Calculations on SrAl2Se4 [#66] with r²SCAN+rVV10 yield a magnetic moment of 0.0 μB per atom. Calculations on monoclinic LaVO4 with DFT (r2SCAN) yield a magnetic moment of 0.0 μB per atom. With r²SCAN+rVV10, we obtain for BaBiAs2 [#12] a magnetic moment of 0.0 μB per atom. With hybrid DFT (HSE06), we obtain for Ca2LaTaO6 [#7] a magnetic moment of 0.0 μB per atom.